Al adatom on a freestanding GaS monolayer / HSE06 (remark: not checked against measurements) / binding energy of the free neutral atom to the sheet (positive if bound): 0.64 eV
stack of α-In2Se3 (fourfold side down), α-In2Se3 (fourfold side down) and α-In2Se3 (fourfold side up) (bottom to top) in AbBcA CbBaC AcBbA stacking, bottom-up stacking notation, uppercase anions / rev-vdW-DF2 (remark: not checked against measurements; rough, as the gap is nearly or fully closed) / vacuum-aligned VBM (upper-side vacuum): -5.226 eV / vacuum-aligned CBM (top-side vacuum reference): -5.308 eV
AlN (wurtzite, P6_3mc), (0001) layer, +3% biaxial strain, lowest polarization-inversion path found with no constraint on the path, 48 formula units / r2SCAN (remark: not checked against measurements) / switching barrier E_b: 78.8 meV per formula unit
amorphous oxide with a metal composition of In:Ga:Zn = 2:1:2, O atom (of a hydroxyl; neighbours Zn at 1.94 Å (which has 4 O), In at 2.06 Å (5 O); H at 0.979 Å; 0.98 Å from the defect) at interstitial H (charge +1; as a hydroxyl; nearest metals Zn at 2.5 Å, Zn at 2.5 Å, Zn at 2.5 Å, In at 2.6 Å and In at 2.7 Å), 1 eV broadening, energies calibrated against the measured ZnO peak / r2SCAN with half a core hole (remark: such values missed their lab check; a learned potential made the glass; the structure isn't a minimum in HSE06) / oxygen K-edge photoabsorption onset (defined by σ reaching 0.25 Mb): 533.06 eV / E_centroid (O K-edge XAS, 528–548 eV): 540.42 eV / energy of the 1st of 3 peaks in the oxygen K-edge X-ray absorption spectrum: 537.4 eV / O K-edge NEXAFS peak energy (2nd peak out of 3): 540.4 eV / O K-edge XANES peak position (peak 3 of 3): 543.8 eV
β-Si3N4(0001) with 6.0 × 10¹⁴ cm⁻² OH and 6.0 × 10¹⁴ cm⁻² NH, reaction Ru(tmm)(CO)3 → Ru(tmm)(CO)2* + CO (Ru(tmm)(CO)3 = tricarbonyl(trimethylenemethane)ruthenium), slab cell with a surface area of 1.50 nm² / r2SCAN+rVV10 (remark: not checked against measurements; the slab has a lower form) / reaction energy from the separated reactants to the adsorbed products: 0.64 eV / reaction energy including product desorption, relative to the separated reactants: 0.86 eV / E_des of the gaseous product: 0.22 eV
strained Si0.75Ge0.25(001)-(2×1):H, lattice-matched in plane to Si (−1.0%), with the reaction site excluded from the H coverage, reaction SiHCl3(g) → SiHCl2* + Cl* (dissociative adsorption) at the two atoms of one dimer (bare Ge and bare Ge), lateral cell area of 2.36 nm² / transition-state theory on HSE06-D3(BJ)//r2SCAN+rVV10 with a ωB97M-V cluster correction (remark: r2SCAN+rVV10 missed its lab check on barriers; one random arrangement of the alloy) / log rate (base 10, s⁻¹ per free site) with the gas at 1 Torr as the initial state, at 400 °C: 0.6 / log rate (base 10, s⁻¹ per free site) with the gas at 1 Torr as the initial state, at 600 °C: 0.8 / log rate (base 10, s⁻¹ per free site) with the gas at 1 Torr as the initial state, at 800 °C: 0.9 / log rate (base 10, s⁻¹ per free site) with the gas at 1 Torr as the initial state, at 1000 °C: 1.0 / log10(k/s⁻¹) from the adsorbed state at 400 °C: 8.0 / log10(k/s⁻¹) from the adsorbed state at 600 °C: 8.8
W(OH)Cl4* → WCl4* + OH* on Si-terminated tetragonal WSi2(112) / optB88-vdW//rev-vdW-DF2 (remark: the same calculation in rev-vdW-DF2 missed its lab check; the surface itself rearranges; a reactant or product has no intact minimum) / activation barrier relative to the adsorbed reactant: 0.36 eV
amorphous Ga-Zn mixed oxide with a molar Ga-to-Zn ratio of 1:2, Zn atom (neighbours O at 1.94, 1.95, 1.98 and 2.04 Å; nearest metal Zn at 2.76 Å; 2.41 Å from the defect) at interstitial H (charge 0; as H on metal; nearest metals Zn at 1.8 Å, Zn at 2.3 Å, Zn at 2.4 Å, Ga at 2.7 Å and Ga at 2.8 Å) / HSE06 on r2SCAN geometries (remark: a learned potential made the glass; the structure isn't a minimum in HSE06; the isotropic part lacks core polarization; this form is never the stable one in HSE06) / isotropic ⁶⁷Zn hyperfine coupling constant: -10.0 MHz / smallest-magnitude principal component of the zinc-67 hyperfine interaction: -8.3 MHz / ⁶⁷Zn hyperfine tensor eigenvalue of second-largest magnitude: -10.7 MHz / principal value of A(⁶⁷Zn) with the largest magnitude: -11.1 MHz
clean Si(001)-(2×1) surface, band of the symmetric Si-H stretch of SiH2 bonded to Si (one mode per cell) at the reacting site after the step Si2H6(g) → Si2H5* + H* (at the two atoms of one dimer (bare Si and bare Si)), A_cell = 2.4 nm² / PBEsol (remark: not checked against measurements; the product may have lower forms) / infrared intensity per cell for polarization perpendicular to the surface: 0.1 km/mol
ferroelectric Pca2_1 Hf0.5Zr0.5O2(001) film sandwiched between C-terminated TiC(111) electrodes under short-circuit conditions, 8 cation planes thick, ordered alloy, rock-salt TiC strained to fit the film, single domain, polarization counted from cubic fluorite / r2SCAN+rVV10 (remark: the same calculation in HSE06 missed its lab check; an electrode reconstructed; an interface reacted) / electron injection barrier at the electrode from which the polarization points away: 1.99 eV / electron barrier height for polarization directed toward the interface: 2.20 eV / hole barrier Φ_h at the interface with negative bound polarization charge: 2.67 eV / hole barrier height for polarization directed toward the interface: 2.46 eV
initially bare Ru(0001), after adsorbing 5.3 Cl per nm², removal of one surface atom as Ru(g), 0.76 nm² cell / r2SCAN+rVV10 (remark: not checked against measurements; an upper bound) / removal energy at the easiest site found, with any ligands taken from the surface: 8.19 eV
bixbyite In2O3 (space group #206), substitutional Nb on the In site (NbIn), 1 × 10²⁰ cm⁻³ defects in the +2 charge state on C2 indium sites, excluding phonon scattering by free carriers / HSE06 (partly with r2SCAN force constants) + T-matrix and Boltzmann transport (remark: the same calculation in r2SCAN missed its lab check on dopants that give free carriers; the defect's scattering is probably a little low) / lattice thermal conductivity κ_L at 200 K: 19.1 W m⁻¹ K⁻¹ / lattice thermal conductivity κ_L at 400 K: 8.69 W m⁻¹ K⁻¹ / lattice thermal conductivity κ_L at 600 K: 5.94 W m⁻¹ K⁻¹
Mg-substituted wurtzite ZnO (4.17% cation-site substitution), zero pressure, single Zn46Mg2O48 SQS realization, uniform (no nucleation or domain walls) switching through the layered hexagonal structure / LDA / c-axis spontaneous polarization, half the polarization change on switching: 87.9 μC cm⁻²
hcp Co (space group #194), Ti substitutional (TiCo) / PBEsol (remark: the same calculation in RPBE missed its lab check) / minimum principal component of the elastic dipole tensor (positive = expansive): 4.5 eV / P_2, elastic dipole tensor eigenvalue with P_1 ≤ P_2 ≤ P_3 (positive for expansion): 4.5 eV / largest eigenvalue of the defect force-dipole tensor (positive when the defect expands the lattice): 5.2 eV
a-SiO2 with OH coverage of 4.1 nm⁻², O atom (bonded to Mo) of intact adsorbed MoOCl4, θ = 0.69 nm⁻² / PBEsol ΔSCF on r2SCAN+rVV10 geometries (remark: not checked against measurements; one small patch, and a learned potential made the glass; the surface is metastable, as it has a lower form) / O 1s binding energy shift relative to O bonded to Mo in gas-phase MoOCl4: -1.19 eV
gas-phase reaction Te(OMe)2 → TeH(OMe) + HCHO / ωB97M(2)//PBE0-D3(BJ) (remark: not checked against measurements) / one-step enthalpy of the transition state relative to the reactants at 298 K: 191.0 kJ mol⁻¹
interstitial hydrogen in amorphous Ga2O3, -1 charge state, H–Ga bond length 1.54 Å, shortest H···O distance 2.57 Å / r2SCAN (remark: a learned potential made the glass; this method's wavenumbers just missed their lab check) / maximum harmonic vibrational wavenumber of H: 2025 cm⁻¹ / H Bader charge: -0.38 e
adsorbate-free W(110), surface W atom (bonded to 10 W, and to O of the adsorbate; 0.1 Å above the adsorbate-free surface's top heavy atom) beside reacted AlMe2(OiPr) (split into C4H10AlO (on W) and CH3 (on W)), θ = 0.88 nm⁻² / RPBE ΔSCF on r2SCAN+rVV10 geometries (remark: its lab check passed, but had no case like this; other products may be lower) / tungsten 4f7/2 electron binding energy below the Fermi level after calibration against a single experimental peak: 31.50 eV / binding energy offset of the tungsten 4f7/2 photoemission peak from the substrate's own peak: 0.11 eV
N vacancy in the near-interface region of Si3N4 on polar-face GaN, 6.0 Å into the GaN from interface 2, the N face, (000-1), of GaN against Si3N4, total charge +1, reaction: the N vacancy + H2 → 2 H on its cations / r2SCAN (remark: one path at one site in one model; the H2 is bound to the site; not checked against measurements) / energy of reaction (final minus initial state): -1.86 eV
gaseous WOCl2 / PBE0-D3(BJ) (remark: a ground state's spin is unsure) / W-Cl bond length (central atom to ligand): 2.263 Å / W-O bond length (central atom to ligand): 1.67 Å / IAO charge on the central W: 1.24 e / Bader partial charge on the central tungsten atom: 1.99 e
bond scission of adsorbed CHCHCHCCHO that gives CCHCHCCHO* and H* on iridium (111) / RPBE//rev-vdW-DF2 / activation barrier relative to the adsorbed reactant: 0.53 eV
reaction Mo((CH3)3CN)2(N(CH3)2)* → Mo((CH3)3CN)2* + N(CH3)2* on Si-terminated tetragonal MoSi2(112) / r2SCAN+rVV10//rev-vdW-DF2 (remark: this method puts whole depositions too far uphill) / reaction energy at infinite separation of the adsorbed species: -0.84 eV
amorphous In-Zn oxide (In:Zn = 1:5), O atom (bonded to 1 In and 3 Zn; 3.43 Å from the defect) at interstitial H (charge -1; as H on metal; nearest metals Zn at 1.6 Å, Zn at 1.7 Å, Zn at 2.7 Å, Zn at 2.8 Å and In at 2.8 Å) / LAK on r2SCAN geometries (remark: such values missed their lab check; a learned potential made the glass; usually not the lowest form at this charge) / nuclear quadrupole coupling constant C_Q of ¹⁷O: 2.88 MHz
interstitial H in non-crystalline Ga-Zn oxide of metal ratio Ga:Zn = 5:1, 174-atom supercell, sample 4, E_F at the CBM, referenced to ½H2 / HSE06 (relaxed in HSE06) (remark: a learned potential made the glass; the activation energy is too high, to judge by measurements) / combined formation (lowest) and long-range migration energy, E_f + E_b, in the +1 charge state: 1.23 eV